DFT results

the reaction H$_{2}$O$_{2}$ + Sc(OH)$_{2}$(OSc(OH)$_{2}$(H$_{2}$O))(H$_{2}$O) → Sc(OH)$_{2}$(OOH)(H$_{2}$O) + Sc(OH)$_{3}$(H$_{2}$O) in water (undissociated molecules at 1 mol/L in pure water, no explicit solvent) was studied in ωB97M-V/C-PCM//B3LYP-D4 (remark: checked against only a few measurements), where its Δ$_{r}$G(25 °C) equals 26.6 kJ/mol.
Si(OH)(CH$_{3}$)$_{2}$(OSiH$_{3}$) + H$_{3}$PO$_{4}$ = Si(OH)(CH$_{3}$)$_{2}$(OP(O)(OH)$_{2}$) + SiH$_{3}$(OH) (aqueous, forward reaction) (undissociated molecules at 1 mol/L in pure water, no explicit solvent) was studied in ωB97M-V/SMD//B3LYP-D4 (remark: checked against only a few measurements), where its Δ$_{r}$G(25 °C) equals 4.8 kJ/mol and its change in electronic energy on reaction equals -1.6 kJ/mol.